Simulation summary

Within PBEsol ΔSCF on r2SCAN+rVV10 geometries, a surface O atom (bonded to 2 Hf, and to Ga of the adsorbate; 0.7 Å below the adsorbate-free surface's top heavy atom) beside the adsorbed product of the step O-GaEt2* + H2O → O-GaEt(OH)* + C2H6 (earlier: GaEt3 binds at O-H and loses Et as C2H6) on hydroxyl-covered monoclinic HfO$_{2}$($\bar{1}$11) with OH densities of 2.3 nm⁻² (terminal) and 2.3 nm⁻² (bridging) (coverage 0.76 per nm²) (remark: its lab check passed, but had no case like this; the product may have lower forms) is found to have an O 1s BE (vs. E$_{vac}$ of the adsorbate-free surface, one-point calibration to experiment) of 535.29 eV and an O 1s binding energy shift relative to the substrate peak of -0.06 eV. Within PBEsol ΔSCF on r2SCAN+rVV10 geometries, a surface O atom (bonded to 4 Al; level with the adsorbate-free surface's top heavy atom) beside reacted WCl6 (split into Cl5OW (with O from the slab, on Al) and Cl (on Al)) on clean (0001) face of Al$_{2}$O$_{3}$ in the alpha phase (coverage 0.73 per nm²) (remark: its lab check passed, but had no case like this; other products may be lower) is found to have an O 1s BE (vs. E$_{vac}$ of the adsorbate-free surface, one-point calibration to experiment) of 536.69 eV and an O 1s binding energy shift relative to the substrate peak of 1.22 eV. Within HSE06 ΔSCF on r2SCAN+rVV10 geometries, a surface O atom (bonded to Si, and to Mn of the adsorbate; 0.2 Å below the adsorbate-free surface's top heavy atom) beside the adsorbed product of the step O-H* + Mn(MeCp)(CO)3 → O-Mn(CO)3* + MeCpH on low-cristobalite SiO$_{2}$ (101) facet terminated by single silanols at 4.9/nm² (coverage 0.61 per nm²) (remark: its lab check passed, but had no case like this; the product may have lower forms) is found to have an O 1s BE (vs. E$_{vac}$ of the adsorbate-free surface, one-point calibration to experiment) of 536.13 eV and an O 1s binding energy shift relative to the substrate peak of -1.82 eV.